Calculated properties

formula & symmetry & theory & result \\
\hline
triclinic Nd2O13Te2W2 & P-1, No. 2 & r²SCAN shifted to the HSE06 gap & refractive index n at 46° from [100] (λ = 589 nm) 2.11; refractive index (589 nm, 41° from c) 2.15; refractive index n at 44° from [100] (λ = 589 nm) 2.20 \\
triclinic C30H18N4 & P-1, No. 2 & r²SCAN+rVV10 shifted to the HSE06 gap & n (λ = 589 nm, E at 50° to b) 3.25; refractive index (589 nm, 35° from c) 2.14; refractive index n at 5° from [100] (λ = 589 nm) 3.34 \\
rhombohedral AgNSr2 & R-3m, No. 166 & r²SCAN+rVV10 shifted to the HSE06 gap & refractive index at 589 nm (E ⊥ c) 2.29; refractive index along the c axis at 589 nm 4.90 \\
monoclinic scandium(III) sulfide & C2/m, No. 12 & r²SCAN shifted to the HSE06 gap & 589 nm index of refraction with vibration direction nearly normal to (001) 2.84; index of refraction along b at a wavelength of 589 nm 2.87; refractive index n at 9° from [100] (λ = 589 nm) 2.89 \\